InZr3 (I4/mmm) was studied in HSE06, where its DOS within ~0.2 eV of E_F equals 0.659 states/eV per atom and its mean Fermi speed equals 3.972 10⁵ m/s.

Within SOGGA, Sr2PN (Cm) is found to have a ΔH_f of -0.6 eV/atom.

Al4TeSeS2 (R3m) was studied in r2SCAN+D3(BJ) (remark: without LO-TO splitting), where its highest optical phonon frequency at Γ equals 471 cm-1.

BaAlSnH (P3m1) was studied in LDA, where its minimum optical phonon frequency ω_min at the Γ point (imaginary modes negative) equals 106.2 cm-1.

Within HSE06, Ru2Al3 (I4/mmm) (-1% axial strain in the [100] direction) is found to have a calculated band gap E_g of 0.0 eV.

Ta6AlSi (Pm-3) was studied in MACE-MPA-0 (machine-learned potential), where its Voigt–Reuss–Hill shear modulus equals 98.95 GPa, its Hill-averaged Young's modulus equals 255.9 GPa, its elastic stiffness coefficient c11 equals 361.2 GPa, its elastic stiffness coefficient c12 equals 128.4 GPa, its elastic stiffness coefficient c44 equals 88.77 GPa and its Poisson's ratio from the Hill-averaged bulk and shear moduli equals 0.293.

Within PBEsol, TaV4Mo3 (P4/mmm) is found to have a compression modulus of 230 GPa.

Within PBEsol, Tl2SeBr6 (I4/m) is found to have a compression modulus of 19 GPa.

Au2SiTe3 (Cmc21) was studied in rVV10, where its ΔH_f equals 0.0 eV/atom.

SrAgPtSi2 (I-4m2) was studied in PBEsol, where its atomic volume equals 19 Å^3/atom.

TaN (P63/mmc) was studied in SG4, where its ΔH_f equals -1.1 eV/atom. Experiment gives TaN (phase not stated) a formation enthalpy of -252.3 kJ/mol (298 K).

Pb2IrRhN2 (Pmmm) was studied in r2SCAN+SOC, where its calculated band gap E_g equals 0.0 eV.

Within r2SCAN, TiRh2 (Cmmm) (under biaxial strain of +0.5% in the (001) plane) is found to have an atomic volume of 14 Å^3/atom.

ZrCu2Ga (Fm-3m) was studied in r2SCAN, where its DOS within ~0.2 eV of E_F equals 0.278 states/eV per atom, its mean Fermi speed equals 7.955 10⁵ m/s, its direction-averaged ω_p equals 5.547 eV and its orientation-averaged ρλ product equals 12.39 10⁻¹⁶ Ω m².

Within N12-SX, NbMoSeTe3 (P3m1) (+3% biaxial strain in the (0001) plane) is found to have a calculated band gap E_g of 0.0 eV.

Within r2SCAN, Sr4TeSe3 (P4/mmm) is found to have an ε_s of 11.